First-principles data

* ScInN<sub>2</sub> in Cm: GGA-PBE shortest In–neighbor distance in the first coordination shell 2.324 Å, maximum distance from In to its first-shell neighbors 2.359 Å
* In<sub>4</sub>As<sub>3</sub>Sb in Cm: GGA-PBEsol shortest In–neighbor distance in the first coordination shell 2.619 Å, maximum distance from In to its first-shell neighbors 2.806 Å
* thortveitite-type In2Ge2O7 in C2/m: GGA-PBE shortest In–neighbor distance in the first coordination shell 2.145 Å, maximum distance from In to its first-shell neighbors 2.252 Å
* In<sub>2</sub>Ga<sub>2</sub>As<sub>3</sub>Sb in Pm: GGA-PBEsol shortest In–neighbor distance in the first coordination shell 2.624 Å, maximum distance from In to its first-shell neighbors 2.787 Å